Computed values

We ran LAK on r2SCAN geometries on an In atom (bonded to 6 O; 3.93 Å from the defect) at an O vacancy (charge 0; the missing O was bonded to 1 In, 1 Ga and 2 Zn; nearest metals Ga at 1.5 Å, In at 1.9 Å, Zn at 2.2 Å, Zn at 2.5 Å and In at 3.5 Å) in a-InGaZnO₄ obtained at a quenching rate of 270 K ps⁻¹ (remark: such values missed their lab check, which had only other elements; a learned potential made the glass) and found that its ¹¹⁵In NQCC (C_Q) is 146 MHz.